Calculated properties

Within DFT (r2SCAN), orthorhombic europium zinc hydride EuZnH4 (space group Pnma) is found to have a volume of 11 Å³ per atom.
Ba4InGe3 (space group Pmm2) was studied in DFT (r2SCAN), where its volume equals 35 Å³ per atom.